Computed values

With r2SCAN on r2SCAN+rVV10 geometries, we obtain for 2H-MoS2 (P63/mmc) with I on 2.08% of the S sites (7.7×10²⁰ cm⁻³) (bulk layered crystal, periodic array of neutral dopants, at the undoped r2SCAN+rVV10 lattice, no spin-orbit coupling) (remark: not checked against measurements; its carriers are neither clearly free nor bound) a K electron valley energy relative to the conduction band bottom in the undoped host of 0.064 eV and a doped-minus-undoped energy of the conduction valley at K relative to the conduction band edge of 0.108 eV.